DFT results

According to DFT-PBEsol, the (100) surface of BiInSe3 (Pnma) (9.8 Å film) has a conduction band minimum below the vacuum level of 5.1 eV.
According to optB88-vdW, yttrium gallium arsenide (Y6GaAs2) (P-62m) has a density of states N(E) averaged over approximately EF ± 0.2 eV of 1.555 states/eV per atom.
In experiments on Mg0.5Zn0.5O (alloy), the band gap is 4.5 eV (film). At the DFT-HSE06 level, the (100) facet of ordered Mg0.5Zn0.5O (Pmma) (14.8 Å thin film) shows a theoretical band gap Eg of 4.0 eV.
At the DFT (LDA) level, neutral strontium on the barium site (SrBa) in ordered LiBa0.5Sr0.5Sb (P-3m1) (24-atom cell, chemical potentials of the pure elements) (remark: doubtful: it includes the strain energy of another functional's geometry) shows an energy of formation of 0.2 eV.